{"compound": "InSbS₃", "space_group": "Cmc2₁", "system": "+2.4% uniaxial strain along [010]", "method": "r²SCAN+D3(BJ)", "remark": "doubtful", "maximum distance from S to its first-shell neighbors [Å]": 3.037}
{"compound": "stannite Cu₂CdSnTe₄", "method": "PBE0", "calculated band gap [eV]": 1.24}
{"compound": "Pd5In7", "space_group": "I4mm", "method": "hybrid DFT (HSE06)", "DOS near EF (about ±0.4 eV) [states/eV per atom]": 0.301}
{"compound": "InAl₃Sb₄", "space_group": "Pmm2", "system": "-0.8% uniaxial strain along [100]", "method": "DFT (LDA)", "strain energy [meV/atom]": 0.457, "applied uniaxial stress (σ > 0 for tension) [GPa]": -0.604}
{"compound": "In₄AlP₄Sb", "space_group": "Imm2", "method": "PET-OMAD-S (machine-learned potential)", "bulk modulus B0 [GPa]": 62}
{"compound": "Ba₂La₄SO₇", "space_group": "R3m", "method": "DFT (PBEsol)", "elastic-constant Debye temperature TD [K]": 219.5}
{"compound": "InSn₂", "space_group": "C2/m", "method": "DFT (LDA)", "calculated band gap [eV]": 0.00}
{"compound": "HfSiO4", "space_group": "I41/amd", "system": "+3% shear strain between [110] and [001]", "method": "DFT (r2SCAN)", "calculated band gap [eV]": 5.97, "measured": "unstrained HfSiO4 (amorphous): band gap = 6.0 eV"}